Calculated properties

1. elementary step SiH₂Cl₂* → SiH₂Cl* + Cl* on CoSi(100) (Co/Si termination) precovered with 1.9 cyclopentadienyl (Cp) per nm², lateral cell area: 1.56 nm²: r2SCAN+rVV10//rev-vdW-DF2 (remark: the same calculation in rev-vdW-DF2 missed its lab check on clean surfaces' barriers; the barrier may be too high, as the path starts above the reactants' lowest state; the slab's lower magnetic state isn't used) activation barrier relative to the adsorbed reactant 0.51 eV, Ea of the reverse step, with the products adsorbed apart as the reference 0.65 eV, apparent activation barrier, referenced to the gas-phase reactant -1.56 eV
2. the reaction O2* → 2 O* on Ru(0001) precovered with 5.9 Cl per nm², 1.02 nm² cell: RPBE//rev-vdW-DF2 activation barrier relative to the adsorbed reactant 0.05 eV, Ea of the reverse step, with the products adsorbed apart as the reference 3.26 eV
3. the reaction Co(CO)3(NO)* → Co(CO)2(NO)* + CO* on Si-terminated CoSi2(111) precovered with 8.1 H per nm², 1.12 nm² cell: optB88-vdW//rev-vdW-DF2 (remark: the same calculation in rev-vdW-DF2 missed its lab check on clean surfaces' barriers; the layer rearranges into a lower form than its reference; counts from the reactant's rearranged layer; the top may be too high, as its layer is in a higher form than the reactant's) activation barrier relative to the adsorbed reactant 0.75 eV
4. reaction HI* → H* + I* on Rh(111) precovered with 1.9 (EtCp) per nm², lateral cell area: 1.57 nm²: RPBE//rev-vdW-DF2 (remark: the saddle is mainly another motion than the bond's breaking; the reactant is unbound in this method, so this means little) activation barrier relative to the adsorbed reactant 0.11 eV
5. CH₃CC* → CH₂CC* + H* on Al/Cu-terminated θ-CuAl₂(101): RPBE//rev-vdW-DF2 activation barrier relative to the adsorbed reactant 1.29 eV
6. CHCCHCHCCH₂C(a) → CCH₂CCHCHCC(a) + H(a) on the Ir(100) facet: r2SCAN+rVV10//rev-vdW-DF2 (remark: the same calculation in rev-vdW-DF2 missed its lab check) activation barrier relative to the adsorbed reactant 0.97 eV
7. Al(N(CH₃)₂)Cl* decomposition to AlCl* and N(CH₃)₂* on the Al termination of Ni₂Al₃(101̄1): optB88-vdW//rev-vdW-DF2 (remark: the same calculation in rev-vdW-DF2 missed its lab check) activation barrier relative to the adsorbed reactant 0.79 eV
8. the reaction CH3CH2I* → C2H5* + I* on Mo(110) precovered with 5.3 I per nm², 1.12 nm² cell: r2SCAN+rVV10//rev-vdW-DF2 (remark: the same calculation in rev-vdW-DF2 missed its lab check on clean surfaces' barriers) activation barrier relative to the adsorbed reactant 0.73 eV, transition-state energy relative to that on the clean surface, both referenced to the gas phase 1.14 eV